HSE06 predicts that a neutral Ag vacancy in BaAgAuSnSe4 (space group C2) (32-atom cell, μ_i = μ_i(pure element)) (remark: doubtful: it includes the strain energy of another functional's geometry) has a defect formation energy of 0.82 eV.
HSE06 predicts that a neutral Al vacancy (site 1 of 3) in InGa3Al3N7 (space group R3m) (42-atom cell, from the pure elements) (remark: doubtful: it includes the strain energy of another functional's geometry) has a defect formation energy of 9.29 eV.
r2SCAN+SOC predicts that a neutral Hf vacancy (6-fold site) in Hf5AlSn2 (space group C2/c) (32-atom cell, μ_i = μ_i(pure element)) (remark: doubtful: it includes the strain energy of another functional's geometry) has a defect formation energy of 2.08 eV.
r²SCAN predicts that a neutral Ti vacancy in CaMg2Ti2O7 (space group Imm2) (24-atom cell, μ_i = μ_i(pure element)) has a defect formation energy of 15.23 eV.
PET-OMat-S (machine-learned potential) gives a neutral H interstitial in IrZnGa4 (space group I4/mcm) (24-atom cell, from the pure elements) a defect formation energy of 0.38 eV.
LDA gives a neutral native W interstitial in NbWS2Se2 (space group P3m1) (48-atom cell, μ_i = μ_i(pure element)) (remark: doubtful: it includes the strain energy of another functional's geometry) a defect formation energy of 4.66 eV.
PBEsol gives a neutral Sb vacancy in Zr2Ni4GaSb (space group P-3m1) (32-atom cell, μ_i = μ_i(pure element)) a defect formation energy of 3.24 eV.
PBEsol predicts that a neutral Al vacancy in In2Al2NAs3 (space group Amm2) (32-atom cell, μ_i = μ_i(pure element)) has a defect formation energy of 3.08 eV.
HSE06 gives a neutral Ru-on-Rh antisite in TaRu2Rh (space group P4/mmm) (32-atom cell, μ_i = μ_i(pure element)) (remark: doubtful: it includes the strain energy of another functional's geometry) a defect formation energy of 0.79 eV.
HSE06 predicts that a neutral Ca vacancy in CaLaZn (space group I4mm) (27-atom cell, from the pure elements) (remark: doubtful: it includes the strain energy of another functional's geometry) has a defect formation energy of 1.79 eV.
PBEsol gives a neutral Cd vacancy (site 5 of 5) in Cd5HgSeTe5 (space group P3m1) (36-atom cell, μ_i = μ_i(pure element)) a defect formation energy of 2.56 eV.
r2SCAN+SOC predicts that a neutral Pd vacancy (next to 8 Pt and 4 Ru) in RuPt4Pd3 (space group I4/mmm) (32-atom cell, μ_i = μ_i(pure element)) (remark: doubtful: it includes the strain energy of another functional's geometry) has a defect formation energy of 0.93 eV.
r2SCAN+D4 predicts that a neutral Ba vacancy (next to 1 I and 10 P) in Ba2P7I (space group P21/m) (40-atom cell, μ_i = μ_i(pure element)) (remark: doubtful: it includes the strain energy of another functional's geometry) has a defect formation energy of 6.38 eV.
r2SCAN+SOC gives a neutral Ta-on-Nb antisite (site 1 of 2) in ordered Ta0.2Nb0.8C (space group R-3m) (40-atom cell, μ_i = μ_i(pure element)) a defect formation energy of -0.09 eV.
PET-OMat-S+D3(BJ) (machine-learned potential) predicts that a neutral Bi vacancy in Na3Sr2CaSb2Bi (space group Amm2) (36-atom cell, μ_i = μ_i(pure element)) has a defect formation energy of 2.64 eV.
r²SCAN predicts that a neutral Co vacancy (next to 4 Al and 4 Ga) in ordered CoGa0.25Al0.75 (space group Pmmm) (32-atom cell, μ_i = μ_i(pure element)) has a defect formation energy of 0.56 eV.
SevenNet-l3i5 (machine-learned potential) gives a neutral Mo vacancy (site 3 of 4) in Zr4Mo4CN7 (space group Pm) (32-atom cell, μ_i = μ_i(pure element)) a defect formation energy of 0.88 eV.
vdW-DF3-opt1 gives a neutral native Ba interstitial in Ba2Pd6AlB (space group C2/m) (30-atom cell, μ_i = μ_i(pure element)) (remark: doubtful: it includes the strain energy of another functional's geometry) a defect formation energy of 2.21 eV.
HSE06 predicts that a neutral Au-on-Si antisite in Au5SiSb (space group P4/mmm) (28-atom cell, μ_i = μ_i(pure element)) (remark: doubtful: it includes the strain energy of another functional's geometry) has a defect formation energy of 0.47 eV.
LAK predicts that a neutral Al vacancy (next to 8 Al and 2 Rh) in LaRhAl11 (space group P-1) (26-atom cell, μ_i = μ_i(pure element)) (remark: doubtful: it includes the strain energy of another functional's geometry) has a defect formation energy of 0.47 eV.
PBEsol predicts that a neutral As vacancy in Y5Ni2As (space group Fmmm) (32-atom cell, μ_i = μ_i(pure element)) has a defect formation energy of 3.80 eV.
PBEsol predicts that a neutral Ta vacancy (next to 12 Co, 2 Nb and 2 Ta) in TiTa2NbCo8 (space group Pmm2) (24-atom cell, μ_i = μ_i(pure element)) has a defect formation energy of 2.78 eV.
SevenNet-l3i5 (machine-learned potential) predicts that a neutral Zr vacancy in a sheet of ZrS2Br2 (30-atom cell, μ_i = μ_i(pure element)) has a defect formation energy of 6.19 eV.
PET-OMat-S (machine-learned potential) gives a neutral Ru vacancy (next to 6 Ru, 6 Ti and 2 Zn) in Ti5Ru6Zn (space group Immm) (24-atom cell, μ_i = μ_i(pure element)) a defect formation energy of 2.12 eV.
rMS-RPBEl gives a neutral Pt vacancy in BaPt2Au3 (space group P6/mmm) (36-atom cell, μ_i = μ_i(pure element)) (remark: doubtful: it includes the strain energy of another functional's geometry) a defect formation energy of 0.26 eV.
r²SCAN predicts that a neutral P interstitial in K3NaP2O6F2 (space group P-3m1) (42-atom cell, from the pure elements) has a defect formation energy of 4.59 eV.
r2SCAN+D3(BJ) gives a neutral Se vacancy (site 1 of 3) in Hf3ZrSe3Te5 (space group P3m1) (48-atom cell, from the pure elements) a defect formation energy of 4.53 eV.
PET-OMat-S (machine-learned potential) predicts that a neutral Co vacancy (next to 12 Co) in CrCo7 (space group Fm-3m) (Cr-rich limit, 32-atom supercell) has a defect formation energy of 1.93 eV.
HSE06 predicts that a neutral O vacancy (site 2 of 5) in Sc2AlNbO7 (space group Cm) (33-atom cell, μ_i = μ_i(pure element)) has a defect formation energy of 6.48 eV.
r²SCAN predicts that a neutral S vacancy (site 1 of 3) in ordered PbS0.625Se0.375 (space group P-1) (32-atom cell, μ_i = μ_i(pure element)) (remark: doubtful) has a defect formation energy of 2.50 eV.
HSE06 predicts that a neutral Ag-on-Pd antisite in LaPd4Ag2 (space group I4/mmm) (28-atom cell, μ_i = μ_i(pure element)) (remark: doubtful: it includes the strain energy of another functional's geometry) has a defect formation energy of 0.53 eV.
optPBE-vdW predicts that a neutral Ni vacancy in Ta2Pd9Ni (space group P4/mmm) (48-atom cell, μ_i = μ_i(pure element)) (remark: doubtful: it includes the strain energy of another functional's geometry) has a defect formation energy of 0.41 eV.